DFT (r2SCAN) gives a P vacancy with added H near the interface of Al$_2$O$_3$ on In-terminated InP(001) (d = 2.0 Å into InP, measured from interface 1 (Al$_2$O$_3$ on the upper, cation-terminated (001) face of InP)) (remark: one site in one model; includes a wider rearrangement of the stack; not checked against measurements) a binding energy (positive if bound) relative to interstitial H 9.1 Å into the InP (Fermi level at mid-gap of InP) of 0.77 eV and a binding energy (positive if bound) relative to interstitial H 9.1 Å into the InP (Fermi level at the CBM of InP) of 1.60 eV.